First-principles data

Within PBEsol+U, a 2D sheet of VS2 (under an in-plane biaxial strain of +1%) is found to have a lowest optical phonon at the zone centre (negative if imaginary) of 209.3 cm⁻¹.
CdSnI4 (C2/m, #12) was studied in rev-vdW-DF2, where its formation energy equals -0.83 eV per atom.
NaLiTaNbO6 (R3) was studied in LDA, where its lattice constant a equals 5.269 Å, its lattice constant c equals 13.65 Å, its density equals 6.068 g/cm³ and its mean distance to the nearest neighbour equals 1.958 Å.
Within PBE, Hf2Au3In3 (Amm2) (remark: doubtful: it includes the strain energy of another functional's geometry) is found to have a formation energy of -0.21 eV per atom.
Ba2BiTaO6 (Amm2, #38) was studied in PBEsol, where its volume equals 16.7 Å³ per atom.
1T-TiSe2 (pressurized to 4 GPa) was studied in vdW-DF-C09, where its density of states within about 0.2 eV of the Fermi level equals 0.291 states/eV per atom and its mean Fermi velocity equals 4.501 10⁵ m/s.
Within mBJ, AgYO2 (R-3m, #166) is found to have an electron effective mass of 0.45 electron masses.
Within MACE-MPA-0 (machine-learned potential), HgZnTe2 (R3m) (+3.6% biaxial strain in the (11-20) plane, other dimensions held) is found to have an energy relative to the unstrained cell of 22.60 meV/atom and a mean in-plane stress, positive in tension of 2.795 GPa.
Within r2SCAN, a 2D sheet of NiCrS2Br2 is found to have a density of states within about 0.2 eV of the Fermi level of 0.309 states/eV per atom and a largest spin moment on one atom of 2.657 μB.
Within PBE, AgCuIn2Se4 (Fmm2, #42) is found to have a density of 5.487 g/cm³ and a mean distance to the nearest neighbour of 2.521 Å.
Within r2SCAN, LiCu2CoF7 (C2/c, #15) is found to have a magnetic moment of 0.46 μB per atom.
GaAlNAs (Pmm2) (+1.5% uniaxial strain along [100]) was studied in PET-OMat-S (machine-learned potential), where its volume equals 16.7 Å³ per atom.
Within PBE, Sc3InO6 (R3) is found to have a formation energy of -3.02 eV per atom.
YPdC2 (Amm2, #38) was studied in PET-OMat-S (machine-learned potential), where its bulk modulus equals 131 GPa.
MnFeNi2 (Pmmm, #47) was studied in PBEsol, where its lattice constant a equals 2.477 Å, its lattice constant b equals 3.534 Å, its lattice constant c equals 4.949 Å, its density equals 8.745 g/cm³ and its mean distance to the nearest neighbour equals 2.458 Å.
ordered Mg0.2Zn0.8Te (R3m, #160) was studied in HSE06, where its theoretical band gap equals 2.40 eV.
Within PET-OMat-S (machine-learned potential), ordered CoSe0.5S0.5 (P-6m2, #187) is found to have a bulk modulus of 110 GPa.
InGaAl2Sb4 (P-4m2) was studied in HSE06, where its theoretical band gap equals 0.98 eV.
WTiO4 (Cmmm, #65) was studied in TPSS, where its density of states within about 0.2 eV of the Fermi level equals 0.623 states/eV per atom.
tetragonal BaSnF4 was studied in LDA, where its theoretical band gap equals 3.42 eV.
ordered PdGe0.5Si0.5 (P21, #4) (biaxial ε_∥ = -1.5%, (100) plane) was studied in PBE, where its density of states within about 0.2 eV of the Fermi level equals 0.312 states/eV per atom.
ordered Nb0.5Ta0.5C (R-3m, #166) was studied in PBEsol (remark: without LO-TO splitting), where its highest zone-center phonon equals 672 cm⁻¹.
wurtzite AlAs (P63mc) was studied in GFN1-xTB (tight binding), where its shear modulus (Hill average) equals 27.42 GPa, its Young's modulus (Hill average) equals 72.43 GPa, its elastic constant C11 equals 106.1 GPa, its elastic constant C12 equals 54.30 GPa, its elastic constant C13 equals 37.62 GPa and its elastic constant C33 equals 134.2 GPa. In the lab, AlAs (F-43m) shows a shear modulus of 42.4 GPa and a Young's modulus of 116 GPa.
Ti2WVO8 (Cmmm, #65) was studied in optB88-vdW (remark: not the ground state; doubtful: it includes the strain energy of another functional's geometry), where its formation energy equals -2.90 eV per atom.